Computed values

* antifluorite lithium sulphide, (111) in-plane biaxial strain of +2.4%: GGA-PBE m$_{h}$* (harmonic average over directions) 0.745 m_e
* ordered Mg$_{0.5}$Zn$_{0.5}$Se [R$\bar{3}$m], [11$\bar{2}$0], [0001] shear strain component = +3.38%: r²SCAN (remark: doubtful) m$_{h}$* (harmonic average over directions) 0.536 m_e
* NaNbS$_{2}$ [P6$_{3}$/mmc], -0.5% strain applied along the [0001] axis: r²SCAN m$_{h}$* (harmonic average over directions) 0.614 m_e
* rock-salt calcium telluride: GGA-PBE m$_{h}$* (harmonic average over directions) 0.322 m_e
* RbICl2 [R-3m], on the lattice of CsICl2: r²SCAN m$_{h}$* (harmonic average over directions) 1.522 m_e
* cubic aluminium phosphide: LDA+SOC m$_{h}$* (harmonic average over directions) 0.345 m_e
* famatinite-type In$_{0.25}$Ga$_{0.75}$P: DFT-LDA m$_{h}$* (harmonic average over directions) 0.198 m_e
* RbLuS2 [R-3m]: GGA-PBEsol m$_{h}$* (harmonic average over directions) 0.476 m_e, shear modulus (VRH average) 30.95 GPa, Young's modulus (Voigt–Reuss–Hill average) 76.62 GPa, C$_{11}$ 94.51 GPa, C$_{12}$ 24.50 GPa
* BeZn$_{2}$S$_{3}$ [P3m1], (10$\bar{1}$0) in-plane biaxial strain of +1%: GGA-PBEsol m$_{h}$* (harmonic average over directions) 0.449 m_e, energy difference ΔE with respect to the unstrained lattice 1.553 meV atom⁻¹, mean in-plane stress σ$_{∥}$ (positive = tensile) 1.535 GPa
* zinc silicon nitride (ZnSiN$_{2}$) [P3m1], (10$\bar{1}$0)-plane biaxial strain: +2%, cell clamped out of plane: GGA-PBEsol m$_{h}$* (harmonic average over directions) 0.549 m_e, energy difference ΔE with respect to the unstrained lattice 10.06 meV atom⁻¹, mean in-plane stress σ$_{∥}$ (positive = tensile) 8.088 GPa
* HfPtSi [F$\bar{4}$3m]: GLLB-SC m$_{h}$* (harmonic average over directions) 0.421 m_e
* half-Heusler LiCdAs: r2SCAN+rVV10 m$_{h}$* (harmonic average over directions) 0.093 m_e